Simulation summary

* hydroxylated monoclinic HfO2(-111), with 2.3 terminal OH and 2.3 bridging OH per nm², reaction MoO2Cl2 → MoO2Cl* + Cl* at a full inhibitor layer of butanethiol (bound by BuSH + OH* → C4H9S* + H2O; 3.8 per nm²), less one molecule per cell,, 1.31 nm² cell, gas at 10 Pa: transition-state theory on r²SCAN+rVV10 (remark: not checked against measurements; in the adsorbed product the ligand only bridges to the surface; the product can fall back, so it assumes a further step that takes 1 s; with estimated vibrations) log10 of the net rate per site in s⁻¹ at 250 °C, ignoring competing reactions -1.0, log10 of the net rate per site in s⁻¹ at 400 °C, ignoring competing reactions -0.8, log10 of the net rate per site in s⁻¹ at 550 °C, ignoring competing reactions -2.4
* bare Cu(111) slab, reaction [C2H3O2]* + Ru(EtCp)(dmpd) → dmpd* + [C2H3O2]Ru(EtCp)* (Ru(EtCp)(dmpd) = (2,4-dimethylpentadienyl)(ethylcyclopentadienyl)ruthenium) at a full inhibitor layer of acetic acid (bound by AcOH → C2H3O2* + ½ H2; 6.7 per nm²), 10 Pa gas pressure, 1.48 nm² cell: transition-state theory on rev-vdW-DF2//r²SCAN+rVV10 (remark: not checked against measurements; a surface atom is drawn up, over an unknown barrier; from a constrained structure, not a true saddle; the final products' energy is unknown; with estimated vibrations) log10 of the net rate per site in s⁻¹ at 150 °C, ignoring competing reactions -48.0, log10 of the net rate per site in s⁻¹ at 250 °C, ignoring competing reactions -39.0, log10 of the net rate per site in s⁻¹ at 350 °C, ignoring competing reactions -32.9
* pristine (100) surface of TiN, reaction Ru(tmm)(CO)3 → Ru(tmm)(CO)2* + CO* (Ru(tmm)(CO)3 = tricarbonyl(trimethylenemethane)ruthenium) at a full inhibitor layer of butanoic acid (bound by nPrCOOH → C4H7O2* + ½ H2; 5.6 per nm²), less one molecule per cell,, 10 Pa gas pressure, 1.78 nm² cell: transition-state theory on optB88-vdW//r²SCAN+rVV10 (remark: not checked against measurements; a higher saddle may lie on the way; from a constrained structure, not a true saddle; its electronic state is in doubt; with estimated vibrations) log10 of the net rate per site in s⁻¹ at 150 °C, ignoring competing reactions -26.9, log10 of the net rate per site in s⁻¹ at 250 °C, ignoring competing reactions -22.2, log10 of the net rate per site in s⁻¹ at 350 °C, ignoring competing reactions -19.0
* bare Ru(0001) slab, reaction [C6H5S]* + Ru(EtCp)2 → EtCp* + [C6H5S]Ru(EtCp)* (Ru(EtCp)2 = bis(ethylcyclopentadienyl)ruthenium) at a full inhibitor layer of benzenethiol (bound by PhSH → C6H5S* + ½ H2; 1.9 per nm²), 10 Pa gas pressure, 1.57 nm² cell: transition-state theory on rev-vdW-DF2//r²SCAN+rVV10 (remark: not checked against measurements; from a constrained structure, not a true saddle; the final products' energy is unknown; with estimated vibrations) log10 of the net rate per site in s⁻¹ at 150 °C, ignoring competing reactions -36.1, log10 of the net rate per site in s⁻¹ at 250 °C, ignoring competing reactions -29.5, log10 of the net rate per site in s⁻¹ at 350 °C, ignoring competing reactions -25.0
* bare W(110) slab, reaction [C4H11O3Si]H* + HfCp(NMe2)3 → [C4H11O3Si]Hf(C5H5)(NMe2)2* + HNMe2 (HfCp(NMe2)3 = (cyclopentadienyl)tris(dimethylamido)hafnium) at a full inhibitor layer of butyltrihydroxysilane (bound by Si(nBu)(OH)3 → SiC4H11O3* + ½ H2; 5.4 per nm²), 10 Pa gas pressure, 1.48 nm² cell: transition-state theory on r²SCAN+rVV10 (remark: not checked against measurements; from a constrained structure, not a true saddle; the final products' energy is unknown; with estimated vibrations) log10 of the net rate per site in s⁻¹ at 150 °C, ignoring competing reactions -62.0, log10 of the net rate per site in s⁻¹ at 250 °C, ignoring competing reactions -51.5, log10 of the net rate per site in s⁻¹ at 350 °C, ignoring competing reactions -44.4
* amorphous SiO2 with 4.1 OH per nm², reaction CoCp(CO)2 → Co(C5H5)(CO)* + CO (CoCp(CO)2 = dicarbonyl(cyclopentadienyl)cobalt) at a full inhibitor layer of bis(dimethylamino)dimethylsilane (bound by SiMe2(NMe2)2 + H* → SiC4H12N* + C2H7N; 2.1 per nm²), less one molecule per cell,, 1.45 nm² cell, gas at 10 Pa: transition-state theory on ωB97M-V//r²SCAN+rVV10 (remark: not checked against measurements; one patch of a glass that a learned potential made; the reference layer relaxed to a lower form; the slab has a lower form; with estimated vibrations) log10 of the net rate per site in s⁻¹ at 150 °C, ignoring competing reactions -12.4, log10 of the net rate per site in s⁻¹ at 250 °C, ignoring competing reactions -10.1, log10 of the net rate per site in s⁻¹ at 350 °C, ignoring competing reactions -8.5